Within PBE+U, tetragonal Ba2MnSn2O7 (space group P-421m, #113) is found to have a unit cell dimension a of 8.844 Å and a lattice parameter c of 5.880 Å. Within PBEsol, CdZn3O4 (space group Cm) is found to have a unit cell dimension a of 10.72 Å, a lattice parameter b of 6.643 Å, a lattice parameter c of 7.856 Å, a volumetric mass density of 6.017 g/cc, a mean nearest-neighbour (NN) spacing of 1.998 Å and a ∠(a, c) of the conventional cell of 132.7 deg. In experiments on unstrained Si (cubic, Fd-3m), the density is 2.33 g/cm³ (298 K). cubic Si (space group Pm-3m, #221) (under biaxial strain of -1% in the (111) plane) was studied in PBEsol, where its unit cell dimension a equals 2.509 Å, its volumetric mass density equals 2.952 g/cc, its mean nearest-neighbour (NN) spacing equals 2.509 Å, its minimum distance from Si to its nearest neighbors equals 2.509 Å, its distance from Si to its farthest first-shell neighbor equals 2.509 Å and its out-of-plane strain ε_⊥ for the (111) orientation equals 1.310 %. orthorhombic InAgO (space group Pma2, #28) was studied in rev-vdW-DF2, where its unit cell dimension a equals 6.897 Å, its lattice parameter b equals 4.018 Å, its lattice parameter c equals 8.273 Å, its volumetric mass density equals 6.915 g/cc, its mean nearest-neighbour (NN) spacing equals 2.150 Å and its minimum distance from In to its nearest neighbors equals 2.164 Å. Measurements on Al2Se3 (wurtzite, P63mc) find a density of 3.9 g/cm³. rhombohedral Al2Se3 (space group R3, #146) was studied in r²SCAN, where its unit cell dimension a equals 6.702 Å, its lattice parameter c equals 19.28 Å, its volumetric mass density equals 3.864 g/cc, its mean nearest-neighbour (NN) spacing equals 2.348 Å, its minimum distance from Se to its nearest neighbors equals 2.283 Å and its distance from Se to its farthest first-shell neighbor equals 2.735 Å. monoclinic Bi2Sb4SeTe8 (space group Cm, #8) (under biaxial strain of +1.5% in the (100) plane) was studied in r²SCAN+D3(BJ), where its unit cell dimension a equals 22.15 Å, its lattice parameter b equals 4.356 Å, its lattice parameter c equals 11.60 Å, its volumetric mass density equals 6.651 g/cc, its mean nearest-neighbour (NN) spacing equals 2.995 Å and its minimum distance from Sb to its nearest neighbors equals 2.736 Å. Within PBEsol, monoclinic HfTiSi2 (space group P21/m, #11) is found to have a unit cell dimension a of 5.099 Å, a lattice parameter b of 3.684 Å, a lattice parameter c of 6.675 Å, a volumetric mass density of 7.485 g/cc, a mean nearest-neighbour (NN) spacing of 2.516 Å and a ∠(a, c) of the conventional cell of 91.04 deg. Within PBE, orthorhombic Y4Ni13C4 (space group Cmmm, #65) is found to have a unit cell dimension a of 11.73 Å, a lattice parameter b of 11.98 Å and a lattice parameter c of 3.858 Å. Within r²SCAN, Ge2Sb2Se2Te3 (space group Cm) (+1.5% uniaxial strain along [100]) is found to have a unit cell dimension a of 13.72 Å, a lattice parameter b of 5.909 Å, a lattice parameter c of 9.719 Å, a volumetric mass density of 5.559 g/cc, a mean nearest-neighbour (NN) spacing of 2.710 Å and a minimum distance from Sb to its nearest neighbors of 2.713 Å. orthorhombic SnGe3O8 (space group Pmmm, #47) (under biaxial strain of +1.5% in the (001) plane) was studied in PBE, where its unit cell dimension a equals 3.040 Å, its lattice parameter b equals 6.557 Å, its lattice parameter c equals 6.485 Å, its volumetric mass density equals 5.969 g/cc, its mean nearest-neighbour (NN) spacing equals 1.950 Å and its minimum distance from Ge to its nearest neighbors equals 1.915 Å. In experiments on MoN (hexagonal), the density is 9.2 g/cm³ (298 K). NiAs-type MoN was studied in PBEsol, where its unit cell dimension a equals 2.829 Å, its lattice parameter c equals 5.651 Å, its volumetric mass density equals 9.322 g/cc, its mean nearest-neighbour (NN) spacing equals 2.160 Å, its minimum distance from N to its nearest neighbors equals 2.160 Å and its distance from N to its farthest first-shell neighbor equals 2.160 Å. Within PBE, monoclinic IrPt2NiSi4 (space group Pm, #6) is found to have a unit cell dimension a of 5.441 Å, a lattice parameter b of 3.532 Å, a lattice parameter c of 5.996 Å, a volumetric mass density of 10.86 g/cc, a mean nearest-neighbour (NN) spacing of 2.396 Å and a ∠(a, c) of the conventional cell of 90.08 deg. Within LDA, orthorhombic Pb2ZrTiO6 (space group Amm2, #38) (uniaxially strained by +1% along [100]) is found to have a unit cell dimension a of 4.026 Å, a lattice parameter b of 7.933 Å, a lattice parameter c of 8.206 Å, a volumetric mass density of 8.231 g/cc, a mean nearest-neighbour (NN) spacing of 2.028 Å and a minimum distance from Zr to its nearest neighbors of 1.972 Å. monoclinic TaNbO5 (space group P2/m, #10) (uniaxially strained by -1.5% along [010]) was studied in PBEsol, where its unit cell dimension a equals 5.615 Å, its lattice parameter b equals 3.505 Å, its lattice parameter c equals 12.02 Å, its volumetric mass density equals 4.968 g/cc, its mean nearest-neighbour (NN) spacing equals 1.856 Å and its minimum distance from O to its nearest neighbors equals 1.806 Å. monoclinic InAlAsSb (space group Pm, #6) was studied in r²SCAN, where its unit cell dimension a equals 7.506 Å, its lattice parameter b equals 4.329 Å, its lattice parameter c equals 7.519 Å, its volumetric mass density equals 4.882 g/cc, its mean nearest-neighbour (NN) spacing equals 2.580 Å and its ∠(a, c) of the conventional cell equals 109.5 deg. Within r²SCAN, a sheet of MgAl2H8 is found to have a unit cell dimension a of 5.197 Å, a separation of the outermost nuclei along the surface normal of 6.720 Å, a minimum distance from Al to its nearest neighbors of 1.574 Å and a distance from Al to its farthest first-shell neighbor of 1.622 Å. Experimentally, unstrained KH3F4 (R-3c) has a = 7.458, c = 11.818 Å (173 K). Within PBE, rhombohedral KH3F4 (space group R-3c, #167) (uniaxially strained by +1.5% along [1-100]) is found to have a unit cell dimension a of 7.518 Å, a lattice parameter c of 12.82 Å, a volumetric mass density of 1.893 g/cc, a mean nearest-neighbour (NN) spacing of 1.268 Å, a minimum distance from K to its nearest neighbors of 2.737 Å and a distance from K to its farthest first-shell neighbor of 2.762 Å. tetragonal GeWO5 (space group I4mm, #107) was studied in PBEsol, where its unit cell dimension a equals 5.056 Å, its lattice parameter c equals 8.825 Å, its volumetric mass density equals 4.952 g/cc and its mean nearest-neighbour (NN) spacing equals 1.807 Å. Experiment gives Mg2Pb (Fm-3m) a = 6.836 Å (antifluorite, 298 K) and a density of 5.1 g/cm³ (antifluorite). antifluorite Mg2Pb was studied in PBEsol, where its unit cell dimension a equals 6.831 Å, its volumetric mass density equals 5.330 g/cc and its mean nearest-neighbour (NN) spacing equals 2.958 Å. tetragonal Sc5N4P (space group I4/m, #87) was studied in PBE, where its unit cell dimension a equals 7.388 Å, its lattice parameter c equals 4.761 Å, its volumetric mass density equals 3.985 g/cc, its mean nearest-neighbour (NN) spacing equals 2.208 Å, its minimum distance from P to its nearest neighbors equals 2.380 Å and its distance from P to its farthest first-shell neighbor equals 2.508 Å. Within PBE, PrNi6Zn6 (space group Immm) is found to have a unit cell dimension a of 4.969 Å, a lattice parameter b of 8.387 Å and a lattice parameter c of 8.669 Å. Within PBEsol, trigonal GdLuO3 (space group P3m1, #156) is found to have a unit cell dimension a of 3.618 Å, a lattice parameter c of 5.746 Å, a volumetric mass density of 9.691 g/cc and a mean nearest-neighbour (NN) spacing of 2.237 Å. hexagonal ZrMoN2 (space group P-6m2, #187) (uniaxially strained by +0.5% along [1-100]) was studied in PBE, where its unit cell dimension a equals 3.015 Å, its lattice parameter c equals 5.638 Å, its volumetric mass density equals 8.076 g/cc, its mean nearest-neighbour (NN) spacing equals 2.199 Å, its minimum distance from N to its nearest neighbors equals 2.160 Å and its distance from N to its farthest first-shell neighbor equals 2.570 Å. Experimentally, TiFe (Pm-3m) has a = 2.975 Å (CsCl type) and a density of 6.5 g/cm³ (298 K, as-cast). Within PBEsol, CsCl-type TiFe is found to have a unit cell dimension a of 2.917 Å, a volumetric mass density of 6.942 g/cc, a mean nearest-neighbour (NN) spacing of 2.526 Å, a minimum distance from Fe to its nearest neighbors of 2.526 Å and a distance from Fe to its farthest first-shell neighbor of 2.526 Å.